With harmonic transition-state theory on rev-vdW-DF2, we obtain for the H-transfer step from adsorbed CH2C(O)CHCO to the Rh(100) surface, CH2C(O)CHCO* → CHC(O)CHCO* + H* (remark: this method missed its lab check on barriers) a log10 of the forward rate constant in s⁻¹ (200 °C) of 4.5, a log10 of the forward rate constant in s⁻¹ (300 °C) of 6.1, a log10 of the forward rate constant in s⁻¹ (400 °C) of 7.2 and a log10 of the backward rate constant in s⁻¹ (300 °C, per site at unit coverages) of 7.6.

With LC-ωPBE-D3(BJ)/SMD//B3LYP-D4, we obtain for aqueous hydrolysis of the silicon–nitrogen bond by H2O in silicon nitride modeled as the SiF3-NHSiF3 cluster (3 further explicit waters, in pure water, associative path) (remark: this method missed its lab check; the change with temperature is unreliable; ωB97M-V's Si-N barriers are far below those from measured etch rates) a log10 of the Eyring rate per bond in s⁻¹ (80 °C, in pure water) of 7.8 and a log10 of the Eyring rate per bond in s⁻¹ (160 °C, in pure water) of 7.3.